DFT results

Task: estimate the PBE+D4 result for the gallium indium aluminum phosphide Ga$_2$InAlP$_4$ (P3m1, No. 156) (P3m1 ordered phase, 20% dissimilar pairs) (remark: doubtful: it includes the strain energy of another functional's geometry).
Answer: E − E(P3m1 order, 40% unlike pairs) -2.718 meV per atom

Task: estimate the MACE-MPA-0 (machine-learned potential) result for Hg4S2SeTe (P3m1) (P3m1 order with 30% unlike pairs).
Answer: E − E(P3m1 order, 40% unlike pairs) 1.625 meV per atom

Q: What does DFT (PBE) give for Cd4S2SeTe (P3m1) (P3m1 order with 10% unlike pairs) (remark: doubtful: it includes the strain energy of another functional's geometry)?
A: The E − E(P3m1 order, 40% unlike pairs) is -2.532 meV per atom.

Task: estimate the PET-OMat-S (machine-learned potential) result for the indium gallium aluminum nitride In$_2$GaAlN$_4$ (P3m1, No. 156) (P3m1 ordered phase, 20% dissimilar pairs).
Answer: E − E(P3m1 order, 40% unlike pairs) 3.548 meV per atom